First-principles data

We ran r2SCAN on Sc5Mg2Rh2Cu [P4/mbm] and found that its CIELAB lightness is 77, its CIELAB red-green coordinate a* is 4, its CIELAB yellow-blue coordinate b* is 4 and its CIELAB chroma C* is 6. We ran r2SCAN on Ca2Pt3AlSi4 [P-4m2] and found that its CIELAB lightness is 75, its CIELAB red-green coordinate a* is 4, its CIELAB yellow-blue coordinate b* is 16 and its CIELAB chroma C* is 16.